Calculated properties

r²SCAN run on La3Pt2Cu intermetallic (space group No. 62) (remark: the magnetic order is undecided) finished: magnetic moment = 0.04 μB/atom